First-principles data

BaFeO2(OH) (space group Ima2, no. 46); a study of an altermagnet's splitting in HSE06 (with r2SCAN+rVV10's k-mesh correction) (remark: from a coarse k-mesh); mean altermagnetic splitting in HSE06: 0.030 eV
LiV2F5 (space group Imm2, no. 44); a test of r2SCAN+U's magnetic order (no splitting calculated); mean altermagnetic splitting in HSE06: 0.000 eV
CdMn2OSe2 (space group I-4m2, no. 119); a study of an altermagnet's splitting in HSE06 (with r2SCAN+rVV10's k-mesh correction); mean altermagnetic splitting in HSE06: 0.326 eV
Cs2CrCl4 (space group Cmce); a test of r2SCAN+U+rVV10's magnetic order (no splitting calculated); mean altermagnetic splitting in HSE06: 0.000 eV
RbNiO2 (space group I-42d); a study of an altermagnet's splitting in HSE06 (with r2SCAN's k-mesh correction) (remark: from a coarse k-mesh); mean altermagnetic splitting in HSE06: 0.024 eV
Fe3V2WO12 (space group Cc, no. 9); a study of an altermagnet's splitting in HSE06 (with r2SCAN+U's k-mesh correction) (remark: from a coarse k-mesh); mean altermagnetic splitting in HSE06: 0.061 eV
SrReO2F2 (space group Pc); a study of an altermagnet's splitting in HSE06 (with r2SCAN's k-mesh correction) (remark: from a coarse k-mesh); mean altermagnetic splitting in HSE06: 0.012 eV
Co2O(SO4) (space group C2/m); a test of r2SCAN's magnetic order (no splitting calculated); mean altermagnetic splitting in HSE06: 0.000 eV
AgCoF5 (space group C2/c, no. 15); a study of an altermagnet's splitting in HSE06 (with r2SCAN+U's k-mesh correction); mean altermagnetic splitting in HSE06: 0.022 eV
CuFeO(PO4) (space group C2/c, no. 15); a study of an altermagnet's splitting in HSE06 (with r2SCAN+U's k-mesh correction); mean altermagnetic splitting in HSE06: 0.081 eV
γ-ferric oxyhydroxide (space group Cmc2_1, no. 36); a test of r2SCAN+U's magnetic order (no splitting calculated); mean altermagnetic splitting in HSE06: 0.000 eV
FeClF2 (space group I4_1/amd, no. 141); a study of an altermagnet's splitting in HSE06 (with r2SCAN+U's k-mesh correction); mean altermagnetic splitting in HSE06: 0.026 eV
BaCu2O3 (space group I4_1/amd, no. 141); a test of r2SCAN's magnetic order (no splitting calculated); mean altermagnetic splitting in HSE06: 0.000 eV
Fe2VO5 (space group P4_122, no. 91); a study of an altermagnet's splitting in HSE06 (with r2SCAN+U's k-mesh correction) (remark: from a coarse k-mesh); mean altermagnetic splitting in HSE06: 0.254 eV
HgMnF4 (space group I4_1md, no. 109); a study of an altermagnet's splitting in HSE06 (with r2SCAN's k-mesh correction) (remark: from a coarse k-mesh); mean altermagnetic splitting in HSE06: 0.049 eV
Mg4Co2GeO8 (space group I4/mmm, no. 139); a study of an altermagnet's splitting in HSE06 (with r2SCAN+U's k-mesh correction) (remark: from a coarse k-mesh); mean altermagnetic splitting in HSE06: 0.074 eV
CsReI2Cl2 (space group C2/c); a study of an altermagnet's splitting in HSE06 (with r2SCAN's k-mesh correction); mean altermagnetic splitting in HSE06: 0.070 eV
CsTiBr3 (space group P6_3/mmc, no. 194); a test of r2SCAN+U+rVV10's magnetic order (no splitting calculated); mean altermagnetic splitting in HSE06: 0.000 eV
MnFeO2(OH)2 (space group Pmn2_1, no. 31); a study of an altermagnet's splitting in HSE06 (with r2SCAN's k-mesh correction); mean altermagnetic splitting in HSE06: 0.005 eV
Ni3(BO3)2 (space group Pnnm); a test of r2SCAN's magnetic order (no splitting calculated); mean altermagnetic splitting in HSE06: 0.000 eV
PbReO3 (space group Imma, no. 74); a study of an altermagnet's splitting in HSE06 (with r2SCAN's k-mesh correction); mean altermagnetic splitting in HSE06: 0.057 eV
NaFe2VS4 (space group Cm); a study of an altermagnet's splitting in HSE06 (with r2SCAN+rVV10's k-mesh correction); mean altermagnetic splitting in HSE06: 0.166 eV
CuCoSeCl (space group I2_12_12_1, no. 24); a test of r2SCAN's magnetic order (no splitting calculated); mean altermagnetic splitting in HSE06: 0.000 eV
CsAgAlF6 (space group C2/c, no. 15); a study of an altermagnet's splitting in HSE06 (with r2SCAN's k-mesh correction) (remark: from a coarse k-mesh); mean altermagnetic splitting in HSE06: 0.018 eV
BaLaCrTiO6 (space group F-43m, no. 216); a test of r2SCAN+U's magnetic order (no splitting calculated); mean altermagnetic splitting in HSE06: 0.000 eV
LiMnP (space group P4/nmm, no. 129); a test of r2SCAN+rVV10's magnetic order (no splitting calculated); mean altermagnetic splitting in HSE06: 0.000 eV
CuMn2(HAsO4)2(OH)2 (space group P21/c); a test of r2SCAN's magnetic order (no splitting calculated); mean altermagnetic splitting in HSE06: 0.000 eV
Sr2Cu3O5 (space group Immm, no. 71); a test of r2SCAN's magnetic order (no splitting calculated); mean altermagnetic splitting in HSE06: 0.000 eV
ZnNi2O4 (space group Imma); a study of an altermagnet's splitting in HSE06 (with r2SCAN+U's k-mesh correction) (remark: from a coarse k-mesh); mean altermagnetic splitting in HSE06: 0.048 eV
RbRuTeO6 (space group Imma); a test of r2SCAN's magnetic order (no splitting calculated); mean altermagnetic splitting in HSE06: 0.000 eV
nickel molybdate (space group I4_1md, no. 109); a test of r2SCAN+U's magnetic order (no splitting calculated); mean altermagnetic splitting in HSE06: 0.000 eV
iron orthoniobate (space group I4_1md, no. 109); a study of an altermagnet's splitting in HSE06 (with r2SCAN+rVV10's k-mesh correction) (remark: from a coarse k-mesh); mean altermagnetic splitting in HSE06: 0.126 eV